HSE12s run on Al3Zn4AgY2 (C222), Cd(Zn) center (site 2 of 3), 1 in 12 (remark: doubtful) finished: density of electronic states g(E) within roughly 0.4 eV on either side of the Fermi level = 0.321 states/eV per atom
HSE06 hybrid DFT run on Rh8ZrSb2 (Immm), neutral V(Sb) center, 33-atom cell finished: density of electronic states g(E) within roughly 0.4 eV on either side of the Fermi level = 0.580 states/eV per atom
DFT (PBEsol) run on CoAlMn2C4 (C2) finished: density of electronic states g(E) within roughly 0.4 eV on either side of the Fermi level = 0.637 states/eV per atom, spin polarization P close to the Fermi level = -6.57 %, maximum atom-resolved spin moment = 0.613 μB
DFT (PBEsol) run on NbS (P3m1), Cr substituting for Nb, 1 in 18 finished: density of electronic states g(E) within roughly 0.4 eV on either side of the Fermi level = 0.575 states/eV per atom, spin polarization P close to the Fermi level = 0.97 %, total spin magnetic moment of the cell = 2.67 μB, maximum atom-resolved spin moment = 2.604 μB
DFT (PBEsol) run on In3Pt2Rh2Sc (Cm) (remark: doubtful: the cells may differ in a second way, such as a distortion that only some of them made, so their differences needn't come from the stated change) finished: density of electronic states g(E) within roughly 0.4 eV on either side of the Fermi level = 0.384 states/eV per atom
HSE06 hybrid DFT run on Th3P4-type La3Se4, I(Se) center, 1 in 16 finished: density of electronic states g(E) within roughly 0.4 eV on either side of the Fermi level = 0.538 states/eV per atom
r2SCAN+SOC run on MoW2NbS8 (Imm2), Bi(W) center, 1 in 4 finished: density of electronic states g(E) within roughly 0.4 eV on either side of the Fermi level = 0.357 states/eV per atom
r2SCAN meta-GGA run on ReLiO3 (R3c), neutral Re(Li) center, 40-atom cell finished: density of electronic states g(E) within roughly 0.4 eV on either side of the Fermi level = 0.452 states/eV per atom
AM05 run on bcc niobium, Cr(Nb) center, 1 in 32 finished: density of electronic states g(E) within roughly 0.4 eV on either side of the Fermi level = 1.400 states/eV per atom
r2SCAN meta-GGA run on Ge5Si2C9 (P1), Sb(Ge) center (site 2 of 5), 1 in 15 finished: density of electronic states g(E) within roughly 0.4 eV on either side of the Fermi level = 0.152 states/eV per atom
r2SCAN meta-GGA run on Sn2Si3 (Cm), Sb(Sn) center (site 1 of 4), 1 in 12 finished: density of electronic states g(E) within roughly 0.4 eV on either side of the Fermi level = 0.187 states/eV per atom
r2SCAN+SOC run on La2AgAu3Sn4 (P-4m2), neutral Au vacancy (5-fold site), 30-atom cell finished: density of electronic states g(E) within roughly 0.4 eV on either side of the Fermi level = 0.399 states/eV per atom
rMS-RPBEl run on Sc3AgAu2Al3 (P31c) finished: density of electronic states g(E) within roughly 0.4 eV on either side of the Fermi level = 0.380 states/eV per atom
r2SCAN meta-GGA run on In2Sc6N (Fm-3m), neutral H(i) center, 36-atom cell finished: density of electronic states g(E) within roughly 0.4 eV on either side of the Fermi level = 0.892 states/eV per atom
r2SCAN+rVV10 run on Ni3CaO4 (Pm-3n), neutral V(Ni) center, 32-atom cell finished: density of electronic states g(E) within roughly 0.4 eV on either side of the Fermi level = 0.184 states/eV per atom, spin polarization P close to the Fermi level = -26.85 %, total spin magnetic moment of the cell = 3.684 μB, maximum atom-resolved spin moment = 1.110 μB
DFT (PBEsol) run on β-tungsten, Y(W) center (14-fold site), 1 in 32 finished: density of electronic states g(E) within roughly 0.4 eV on either side of the Fermi level = 0.506 states/eV per atom
DFT-LDA run on Y3Zn2Al7 (R-3m) (remark: doubtful) finished: density of electronic states g(E) within roughly 0.4 eV on either side of the Fermi level = 0.354 states/eV per atom
DFT-LDA run on TiHfTe4 (P2/m) (remark: doubtful) finished: density of electronic states g(E) within roughly 0.4 eV on either side of the Fermi level = 0.440 states/eV per atom
r2SCAN+SOC run on OsAcRb2O6 (Fm-3m), Cl(O) center, 4.17% Cl finished: density of electronic states g(E) within roughly 0.4 eV on either side of the Fermi level = 0.449 states/eV per atom
DFT (PBEsol) run on NiPtRh2 (P4/mmm) finished: density of electronic states g(E) within roughly 0.4 eV on either side of the Fermi level = 1.441 states/eV per atom, spin polarization P close to the Fermi level = -18.40 %, maximum atom-resolved spin moment = 0.818 μB
r2SCAN+SOC run on cubic perovskite BaNbO3 (Pm-3m), Sb substituting for Nb, 1 in 7 finished: density of electronic states g(E) within roughly 0.4 eV on either side of the Fermi level = 0.222 states/eV per atom
r2SCAN-L run on Al10As5P3Sb2 (Pm) finished: density of electronic states g(E) within roughly 0.4 eV on either side of the Fermi level = 0.291 states/eV per atom
HSE06 hybrid DFT run on Ca2PtAu (P4/mmm), Pd substituting for Au, 1 in 8 finished: density of electronic states g(E) within roughly 0.4 eV on either side of the Fermi level = 0.340 states/eV per atom
DFT (PBEsol) run on Pd5TiZr2 (I4/mmm) finished: density of electronic states g(E) within roughly 0.4 eV on either side of the Fermi level = 0.662 states/eV per atom, largest normal-mode wavenumber at the simulation cell's Brillouin-zone center = 246.6 cm^-1